DFT results

formula; case; functional; d(H–V) at the defect [Å]
4H-carborundum; H interstitial paired with vanadium replacing Si, 4H polytype, charge state -1, quasi-C3v point group; HSE06 at r2SCAN's lattice; 1.659